Simulation summary

According to r2SCAN+rVV10, dichlorobis(cyclopentadienyl)hafnium adsorbed on methylated amorphous SiO$_2$ as a model for SiOCH, with 2.8 Si–CH$_3$ nm⁻² and 1.4 OH nm⁻² (1.45 nm² supercell) (remark: one patch of a glass that a learned potential made; the slab may have a lower form) has a shortest adsorbate–surface Cl–H distance (Cl of the adsorbate, H of the surface) of 2.12 Å and a net Bader charge of the adsorbed molecule of 0.04 e.